Computed values

At the DFT (LDA) level, B8 magnesium telluride (uniaxially strained by -1% along [11̄00]) shows a directionally averaged hole effective mass (harmonic mean) of 0.288 mₑ, an energy relative to the unstrained structure of 0.510 meV atom⁻¹ and a uniaxial stress σ (positive in tension) of -0.626 GPa.
At the SCAN level, KMnCl3 (Pm-3m) (at 4 GPa) shows a directionally averaged hole effective mass (harmonic mean) of 1.177 mₑ and a largest on-site spin moment of 4.306 μB. Measurements on KMnCl3 (β, Pnma) at ambient pressure find an ordered moment of 3.78 μB (for Mn, spiral magnetic structure).
At the GLLB-SC level, As₂SO₂ (C2, #5) ((001) in-plane biaxial strain of +4.5%, no out-of-plane cell relaxation) shows a directionally averaged hole effective mass (harmonic mean) of 1.418 mₑ.
According to DFT-PBEsol, In₂TiBr₂I₄ (C2/m, #12) (keeping the In₂ZrBr₂I₄ lattice) (remark: doubtful) has a directionally averaged hole effective mass (harmonic mean) of 0.584 mₑ.
According to GFN1-xTB (tight binding), boron nitride (Fmm2, #42) (applied [100]–[010] shear of +4.5%) (remark: doubtful) has a directionally averaged hole effective mass (harmonic mean) of 1.362 mₑ.
According to DFT-PBEsol, Pb₃CdSSe₃ (Imm2, #44) (uniaxially strained by +2% along [100]) has a directionally averaged hole effective mass (harmonic mean) of 0.237 mₑ.
According to DFT-PBEsol, Sr2AgO2I (R-3m) has a directionally averaged hole effective mass (harmonic mean) of 0.657 mₑ, a VRH shear modulus G of 18.34 GPa, a Young's modulus (Voigt–Reuss–Hill average) of 49.00 GPa, a C11 of 80.57 GPa and a C12 of 39.84 GPa.
According to DFT-PBEsol, Sr4SiGeO8 (Cmmm) (remark: doubtful) has a directionally averaged hole effective mass (harmonic mean) of 1.324 mₑ.
At the TASK level, C10H4F3NO2S (P21/c) (remark: doubtful) shows a directionally averaged hole effective mass (harmonic mean) of 5.781 mₑ.
At the rVV10 level, C₆FI₂N₃O₆ (C2, #5) shows a directionally averaged hole effective mass (harmonic mean) of 3.393 mₑ, a VRH shear modulus G of 7.31 GPa, a Young's modulus (Voigt–Reuss–Hill average) of 18.88 GPa and a VRH Poisson's ratio of 0.291.
At the MS1 level, tetragonal zirconia (remark: doubtful) shows a directionally averaged hole effective mass (harmonic mean) of 1.515 mₑ.
According to DFT-PBEsol, dibarium trisilicate (P2₁, #4) ((001)-plane biaxial strain: +0.75%) (remark: doubtful) has a directionally averaged hole effective mass (harmonic mean) of 4.707 mₑ.
According to DFT-PBEsol, gallium(III) sulfide (Cm, #8) (+1.6% strain along [001], no Poisson relaxation) (remark: doubtful) has a directionally averaged hole effective mass (harmonic mean) of 1.052 mₑ.
At the rev-vdW-DF2 level, carbon diselenide (P4₂/mnm, #136) (at 4.5 GPa) (remark: doubtful) shows a directionally averaged hole effective mass (harmonic mean) of 0.457 mₑ.
At the DFT-PBEsol level, lead zirconate (R3̄, #148) (uniaxially strained by +1.5% along [0001]) (remark: doubtful: it relaxed to a cell whose proportions differ from the given one's by over 8%) shows a directionally averaged hole effective mass (harmonic mean) of 0.972 mₑ, an energy relative to the unstrained structure of -0.077 meV atom⁻¹ and a uniaxial stress σ (positive in tension) of 0.133 GPa.
According to r2SCAN+D3(BJ)+SOC, C28H10F8Te4 (P21/c) (remark: doubtful) has a directionally averaged hole effective mass (harmonic mean) of 2.264 mₑ.